With harmonic transition-state theory on r2SCAN+rVV10//rev-vdW-DF2, we obtain for the reaction CH3* → CH2* + H* on Si-terminated MnP-type RhSi(011) (axes b < a < c) (remark: the same calculation in rev-vdW-DF2 missed its lab check on barriers) a lg(k_fwd/s⁻¹) at 200 °C of -0.9, a lg(k_fwd/s⁻¹) at 300 °C of 1.4, a lg(k_fwd/s⁻¹) at 400 °C of 3.0 and a log10 kb (s⁻¹ per site, unit coverages) at 300 °C of 8.7. With B2GP-PLYP-D3(BJ)//ωB97X-D3(BJ), we obtain for the gas-phase dissociative ionization e⁻ + InCl2(OEt) → InCl(OEt)⁺ + Cl + 2 e⁻ (remark: not checked against measurements) an Eth (thermochemical, 0 K) of 11.20 eV. With rev-vdW-DF2//r2SCAN+rVV10, we obtain for the reaction MoO2Br2 → MoO2Br* + Br* at a full inhibitor layer of bis(dimethylamino)dimethylsilane (bound by SiMe2(NMe2)2 → SiC6H17N2* + ½ H2; 2.0 per nm²), less one molecule per cell, on clean (110) surface of molybdenum (A = 1.54 nm² per cell) (remark: not checked against measurements; an unconfirmed saddle) a transition-state level, with the zero of energy at the separated reactants of -5.04 eV and a barrier height measured from the adsorbed state of 0.39 eV. With r2SCAN+rVV10, we obtain for the reaction PhPO3H2 → C6H6O3P* + H* (by C-H scission; PhPO3H2 = phenylphosphonic acid) on clean (111) surface of copper (A = 0.88 nm² per cell) (remark: this method missed its lab check on barriers) a barrier height measured from the adsorbed state of 1.66 eV and a transition-state level, with the zero of energy at the separated reactants of 0.22 eV. Calculations on the gas-phase dissociative ionization e⁻ + SiMe2(tBu) → SiMe(tBu) + CH3⁺ + 2 e⁻ with CCSD(T)//ωB97X-D3(BJ) (remark: not checked against measurements) yield an Eth (thermochemical, 0 K) of 12.51 eV. With r2SCAN-D4//ωB97X-D3(BJ), we obtain for the gas-phase dissociative ionization e⁻ + InMe2(tBu) → InMe2⁺ + tBu + 2 e⁻ (remark: not checked against measurements) an Eth (thermochemical, 0 K) of 7.75 eV. Calculations on the dissociative attachment of a free electron to RuF₂ (gas phase, products RuF⁻ and F) with r2SCAN-D4//ωB97X-D3(BJ) (remark: not checked against measurements) yield an Eth (thermochemical, 0 K) of 3.99 eV. Calculations on a free pair of neutral krypton and cesium atoms (lowest-lying state found, classical elastic scattering, repulsive part of the interaction, vs. relative kinetic energy) with scalar-relativistic MP2 (remark: not checked against measurements) yield a momentum-transport cross section for collisions at 100 eV of 6.16 Å², a momentum-transport cross section for collisions at 300 eV of 3.60 Å², a momentum-transport cross section for collisions at 1000 eV of 1.88 Å² and a momentum-transport cross section for collisions at 3000 eV of 0.982 Å². Calculations on Ga₃Pt₅ (No. 65) (geometry optimized at the r²SCAN level, axis convention c < a < b) with HSE06 + Boltzmann transport with a constant relaxation time (remark: the same calculation in r2SCAN missed its lab check on Hall coefficients for a constant mean free path; the lattice has imaginary phonons at 295 K in one or more functionals; so anisotropic that a polycrystal's value can lie far from the mean) yield a 295 K ordinary Hall coeff. (low field, B along a, − for electrons, + for holes) of -0.851 ×10⁻¹⁰ m³/C, a low-field ordinary Hall constant at 295 K for a field applied along the b direction (positive if hole-like) of -1.97 ×10⁻¹⁰ m³/C, an ordinary Hall resistivity per unit field ρH/B at 295 K for weak B along c (negative for electron-like conduction) of -0.467 ×10⁻¹⁰ m³/C and a directionally averaged low-field Hall coefficient R0 at T = 295 K of -1.10 ×10⁻¹⁰ m³/C. With PBEsol + Boltzmann transport with a constant mean free path, we obtain for Ag₄Sc (No. 87) (r2SCAN lattice parameters and atomic positions) (remark: the same calculation in r2SCAN missed its lab check) a nH(295 K) from the magnitude of the mean Hall coefficient of 2.37 ×10²² cm⁻³ and a Hall mobility per nm of mean free path at 295 K of 1.62 cm²/(V s). With DFT-PBEsol, we obtain for randomly distributed O interstitials in niobium trialuminide (Al₃Nb) (No. 139) (D0₂₂-type, defect-to-lattice-site ratio 6.2:100) a minimum O–O nearest-neighbor distance of 2.47 Å, a shortest O–Nb distance of 2.13 Å, a shortest O–Al distance of 1.79 Å, a minimum Nb–Nb nearest-neighbor distance of 3.77 Å, a shortest Nb–Al distance of 2.62 Å and a minimum Al–Al nearest-neighbor distance of 2.57 Å. With scalar-relativistic MP2, we obtain for an isolated pair of neutral Rb and Xe atoms (lowest electronic state found, head-on collision, by centre-of-mass energy) (remark: not checked against measurements) a turning-point distance for a collision energy of 1000 eV of 0.702 Å and a turning-point distance for a collision energy of 3000 eV of 0.4926 Å.